DFT results

At the RPBE + a Boltzmann size-effect model level, monoclinic CoGe (orientation-averaged, single crystal, diffuse surface scattering (p = 0)) (remark: not checked against measurements; its bulk resistivity comes from a calculation that missed its lab check) shows a thin-film resistivity at 295 K (5 nm thick) of 59.3 μΩ cm, a thin-film resistivity at 295 K (10 nm thick) of 47.4 μΩ cm, a thin-film resistivity at 295 K (20 nm thick) of 41.1 μΩ cm and a thin-film resistivity at 295 K (50 nm thick) of 37.5 μΩ cm.